compound; case; functional; remark; result
amorphous HfO2 with 6.7 OH per nm²; "Hf(NO3)4 adsorbed on a full inhibitor layer of (dimethylamino)trimethylsilane (bound by SiMe3(NMe2) + H* → SiC3H9* + C2H7N; 2.5 per nm²), less one molecule per cell,, 1.19 nm² cell"; transition-state theory on ωB97M-V//r2SCAN+rVV10; "not checked against measurements; one patch of a glass that a learned potential made; with estimated vibrations"; "Arrhenius parameter Ea of molecular desorption at 250 °C 2.36 eV; 150 °C rate constant for desorption as the intact molecule, as log10(k/s⁻¹) -6.6; 250 °C rate constant for desorption as the intact molecule, as log10(k/s⁻¹) -1.2; 350 °C rate constant for desorption as the intact molecule, as log10(k/s⁻¹) 2.4"
H-terminated Co(0001) with one H atom in every fcc hollow; bis(ethylcyclopentadienyl)ruthenium adsorbed, 0.84 nm² cell; transition-state theory on rev-vdW-DF2//r2SCAN+rVV10; "not checked against measurements; another reaction may be faster; crowded by its periodic images"; "Arrhenius parameter Ea of molecular desorption at 250 °C 0.80 eV; 150 °C rate constant for desorption as the intact molecule, as log10(k/s⁻¹) 7.5; 250 °C rate constant for desorption as the intact molecule, as log10(k/s⁻¹) 9.3; 350 °C rate constant for desorption as the intact molecule, as log10(k/s⁻¹) 10.6; 450 °C rate constant for desorption as the intact molecule, as log10(k/s⁻¹) 11.4"
bare tungsten(110); "ZrCl4 adsorbed on a full inhibitor layer of butanethiol (bound by BuSH → C4H9S* + ½ H2; 6.1 per nm²), less one molecule per cell,, 1.48 nm² cell"; transition-state theory on optB88-vdW//r2SCAN+rVV10; "not checked against measurements; it binds more strongly between the inhibitors; rates may be too high at low temperature; the reference layer relaxed to a lower form; with estimated vibrations"; "Arrhenius parameter Ea of molecular desorption at 250 °C 0.52 eV; 150 °C rate constant for desorption as the intact molecule, as log10(k/s⁻¹) 10.2; 250 °C rate constant for desorption as the intact molecule, as log10(k/s⁻¹) 11.4; 350 °C rate constant for desorption as the intact molecule, as log10(k/s⁻¹) 12.2"
bare Ru(0001); "tricarbonyl(trimethylenemethane)ruthenium adsorbed on a full inhibitor layer of p-toluidine (bound by toluidine → C7H8N* + ½ H2; 1.9 per nm²), less one molecule per cell,, 1.57 nm² cell"; transition-state theory on r2SCAN+rVV10; "not checked against measurements; with estimated vibrations"; "Arrhenius parameter Ea of molecular desorption at 250 °C 4.03 eV; lg(A/s⁻¹) for desorption of the undissociated molecule, T = 250 °C 18.2; 150 °C rate constant for desorption as the intact molecule, as log10(k/s⁻¹) -29.9; 250 °C rate constant for desorption as the intact molecule, as log10(k/s⁻¹) -20.7; 350 °C rate constant for desorption as the intact molecule, as log10(k/s⁻¹) -14.5"
bare (100) face of TiN; "WCl5 adsorbed on a full inhibitor layer of bis(dimethylamino)dimethylsilane (bound by SiMe2(NMe2)2 → SiC4H12N* + C2H6N*; 1.1 per nm²), 1.78 nm² cell"; transition-state theory on rev-vdW-DF2//r2SCAN+rVV10; "not checked against measurements; its electronic state is in doubt; with estimated vibrations"; "Arrhenius parameter Ea of molecular desorption at 400 °C 2.46 eV; 250 °C rate constant for desorption as the intact molecule, as log10(k/s⁻¹) -5.0; 400 °C rate constant for desorption as the intact molecule, as log10(k/s⁻¹) 0.3; 550 °C rate constant for desorption as the intact molecule, as log10(k/s⁻¹) 3.6"
amorphous SiO2 film surface with an areal OH density of 4.1/nm²; "trihydrido(trimethylamine)aluminium adsorbed on a full inhibitor layer of (dimethylamino)trimethylsilane (bound by SiMe3(NMe2) + H* → SiC3H9* + C2H7N; 2.8 per nm²), less one molecule per cell,, 1.45 nm² cell"; transition-state theory on ωB97M-V//r2SCAN+rVV10; "not checked against measurements; one patch of a glass that a learned potential made; the slab has a lower form; with estimated vibrations"; "Arrhenius parameter Ea of molecular desorption at 250 °C 0.56 eV; 150 °C rate constant for desorption as the intact molecule, as log10(k/s⁻¹) 9.7; 250 °C rate constant for desorption as the intact molecule, as log10(k/s⁻¹) 11.0; 350 °C rate constant for desorption as the intact molecule, as log10(k/s⁻¹) 11.8"
bare molybdenum(110); AlCl3 adsorbed, 1.12 nm² cell; transition-state theory on optB88-vdW//r2SCAN+rVV10; not checked against measurements; "Arrhenius parameter Ea of molecular desorption at 250 °C 2.52 eV; 150 °C rate constant for desorption as the intact molecule, as log10(k/s⁻¹) -13.8; 250 °C rate constant for desorption as the intact molecule, as log10(k/s⁻¹) -8.0; 350 °C rate constant for desorption as the intact molecule, as log10(k/s⁻¹) -4.1; 450 °C rate constant for desorption as the intact molecule, as log10(k/s⁻¹) -1.3"
amorphous Al2O3 with 7.2 OH per nm²; "MoCl5 adsorbed on a full inhibitor layer of trimethoxy(phenyl)silane (bound by SiPh(OMe)3 + H* → SiC8H11O2* + CH4O; 1.8 per nm²), 1.11 nm² cell"; transition-state theory on HSE06-D3(BJ)//r2SCAN+rVV10; "not checked against measurements; one patch of a glass that a learned potential made; the slab has a lower form; with estimated vibrations"; "Arrhenius parameter Ea of molecular desorption at 400 °C 0.95 eV; 250 °C rate constant for desorption as the intact molecule, as log10(k/s⁻¹) 9.0; 400 °C rate constant for desorption as the intact molecule, as log10(k/s⁻¹) 11.1; 550 °C rate constant for desorption as the intact molecule, as log10(k/s⁻¹) 12.4"
a-Si3N4 surface bearing 4.3 NH2 groups and 4.3 NH groups per nm²; bis(1-dimethylamino-2-propoxo)copper adsorbed, 2.33 nm² cell; transition-state theory on ωB97M-V//r2SCAN+rVV10; "not checked against measurements; one patch of a glass that a learned potential made; the slab has a lower form"; "Arrhenius parameter Ea of molecular desorption at 250 °C 1.33 eV; 150 °C rate constant for desorption as the intact molecule, as log10(k/s⁻¹) 2.7; 250 °C rate constant for desorption as the intact molecule, as log10(k/s⁻¹) 5.7; 350 °C rate constant for desorption as the intact molecule, as log10(k/s⁻¹) 7.8; 450 °C rate constant for desorption as the intact molecule, as log10(k/s⁻¹) 9.2"
bare cubic TaN(100), distorted; "MoCl5 adsorbed on a full inhibitor layer of 3-hexyne (bound by hexyne → C6H9* + ½ H2; 3.2 per nm²), less one molecule per cell,, 1.54 nm² cell"; transition-state theory on r2SCAN+rVV10; "not checked against measurements; its electronic state is in doubt; the ideal slab's distortion is peculiar to this cell; with estimated vibrations"; "Arrhenius parameter Ea of molecular desorption at 400 °C 6.39 eV; lg(A/s⁻¹) for desorption of the undissociated molecule, T = 400 °C 19.6; 250 °C rate constant for desorption as the intact molecule, as log10(k/s⁻¹) -42.0; 400 °C rate constant for desorption as the intact molecule, as log10(k/s⁻¹) -28.2; 550 °C rate constant for desorption as the intact molecule, as log10(k/s⁻¹) -19.5"
bare copper(111); "H2O adsorbed on a full inhibitor layer of butanoic acid (bound by nPrCOOH → C4H7O2* + ½ H2; 6.1 per nm²), 1.48 nm² cell"; transition-state theory on rev-vdW-DF2//r2SCAN+rVV10; "r2SCAN+rVV10 missed its lab check on layers' densities and losses; includes a rearrangement of the surface; may be too slow, as its settled product isn't used"; "Arrhenius parameter Ea of molecular desorption at 250 °C 0.53 eV; 150 °C rate constant for desorption as the intact molecule, as log10(k/s⁻¹) 10.7; 250 °C rate constant for desorption as the intact molecule, as log10(k/s⁻¹) 11.9; 350 °C rate constant for desorption as the intact molecule, as log10(k/s⁻¹) 12.8"
amorphous MoO3 with 4.1 OH per nm² (a model of molybdenum's native oxide); "MoCl5 adsorbed on a full inhibitor layer of pyridine (bound by pyridine → C5H4N* + H*; 2.0 per nm²), less one molecule per cell,, 1.46 nm² cell"; transition-state theory on rev-vdW-DF2//r2SCAN+rVV10; "not checked against measurements; its electronic state is in doubt; one patch of a glass that a learned potential made; with estimated vibrations"; "Arrhenius parameter Ea of molecular desorption at 400 °C 1.55 eV; 250 °C rate constant for desorption as the intact molecule, as log10(k/s⁻¹) 2.9; 400 °C rate constant for desorption as the intact molecule, as log10(k/s⁻¹) 6.3; 550 °C rate constant for desorption as the intact molecule, as log10(k/s⁻¹) 8.4"
Si(100)(2×1) saturated with one OH/H pair per dimer (all OH on one side of the row); MoOCl4 adsorbed, 1.18 nm² cell; transition-state theory on HSE06-D3(BJ)//r2SCAN+rVV10; "not checked against measurements; an electron probably moves on adsorption; its electronic state is in doubt"; "Arrhenius parameter Ea of molecular desorption at 250 °C 1.29 eV; 150 °C rate constant for desorption as the intact molecule, as log10(k/s⁻¹) 1.6; 250 °C rate constant for desorption as the intact molecule, as log10(k/s⁻¹) 4.6; 350 °C rate constant for desorption as the intact molecule, as log10(k/s⁻¹) 6.6; 450 °C rate constant for desorption as the intact molecule, as log10(k/s⁻¹) 8.0"
hydroxylated hexagonal La2O3(0001) (10.0 OH/nm²); "MoO2Cl2 adsorbed on a full inhibitor layer of aniline (bound by aniline + OH* → C6H6N* + H2O; 3.3 per nm²), less one molecule per cell,, 1.20 nm² cell"; transition-state theory on optB88-vdW//r2SCAN+rVV10; "not checked against measurements; the slab has a lower form; the surface has many forms, and lower ones may exist; with estimated vibrations"; "Arrhenius parameter Ea of molecular desorption at 400 °C 1.51 eV; 250 °C rate constant for desorption as the intact molecule, as log10(k/s⁻¹) 3.8; 400 °C rate constant for desorption as the intact molecule, as log10(k/s⁻¹) 7.1; 550 °C rate constant for desorption as the intact molecule, as log10(k/s⁻¹) 9.1"